Pb3La2Sn3S12 in Pmc21, #26 was studied in r2SCAN+rVV10, where its bulk modulus equals 59 GPa.

Within r2SCAN+U, Li4CrVO6 in C2, #5 is found to have a bulk modulus of 132 GPa.

ZnGeAs2 in Pmc21, #26 was studied in r2SCAN+rVV10, where its bulk modulus equals 72 GPa.

CuZnAsO4 in R3, #146 was studied in r2SCAN+U, where its bulk modulus equals 93 GPa.

ZnGaAl in P3m1, #156 was studied in GGA-PBEsol, where its bulk modulus equals 74 GPa.

Zn2TeS in Cm, #8 was studied in r²SCAN, where its bulk modulus equals 61 GPa.

TaVNiB2 in Imm2, #44 was studied in r²SCAN, where its bulk modulus equals 282 GPa.

Fe7Ga5Al19 in R-3 was studied in r²SCAN, where its bulk modulus equals 133 GPa.

Within r2SCAN+U, DyMoO3 in Pnma is found to have a bulk modulus of 189 GPa.

InSbTeSe2 in R3m, #160 was studied in r²SCAN, where its bulk modulus equals 25 GPa.

Within r2SCAN+rVV10, CdIn2SnP4 in I-4, #82 is found to have a bulk modulus of 69 GPa.

Sr2BeAl in R3m, #160 was studied in LDA, where its bulk modulus equals 21 GPa.